DFT results

ωB97M(2)//PBE0-D3(BJ) predicts that the gas-phase reaction SnH2(NH2Me) → SnH2 + MeNH2 (remark: not checked against measurements) has a BDE at 298 K of 98.1 kJ mol⁻¹.
PBE0-D3(BJ) predicts that the gas-phase reaction HfCl3(OiPr) → HfCl2(OiPr) + Cl (remark: not checked against measurements) has a BDE at 298 K of 506.6 kJ mol⁻¹ and an entropy of reaction at 298 K and 1 bar of 134 J/(mol K).
ωB97M-V//PBE0-D3(BJ) gives the gas-phase reaction GaCl2I → GaClI + Cl (remark: not checked against measurements) a BDE at 298 K of 391.0 kJ mol⁻¹, a ΔrG (298 K, 1 bar) of 349 kJ mol⁻¹, a ΔrG (500 K, 1 bar) of 320 kJ mol⁻¹ and a ΔrG (700 K, 1 bar) of 291 kJ mol⁻¹.
PBE0-D3(BJ) gives the gas-phase reaction PMe2Ph → PMe2 + Ph (remark: not checked against measurements) a BDE at 298 K of 341.7 kJ mol⁻¹ and an entropy of reaction at 298 K and 1 bar of 181 J/(mol K).
CCSD(T)//PBE0-D3(BJ) gives the gas-phase reaction GeCl3(OEt) → GeCl2(OEt) + Cl a BDE at 298 K of 382.4 kJ mol⁻¹.
PBE0-D3(BJ) predicts that the gas-phase reaction ZrH → Zr + H (remark: not checked against measurements; spin-orbit coupling is treated only roughly; a ground state's spin is unsure) has a BDE at 298 K of 275.5 kJ mol⁻¹ and an entropy of reaction at 298 K and 1 bar of 80 J/(mol K).
ωB97M(2)//PBE0-D3(BJ) predicts that the gas-phase reaction SiEt(NMe2)3 → SiEt(NMe2)2 + NMe2 (remark: not checked against measurements) has a BDE at 298 K of 413.0 kJ mol⁻¹.
PBE0-D3(BJ) predicts that the gas-phase reaction Pt(PMe3)4 → Pt(PMe3)3 + PMe3 (remark: not checked against measurements) has a BDE at 298 K of 114.2 kJ mol⁻¹ and an entropy of reaction at 298 K and 1 bar of 209 J/(mol K).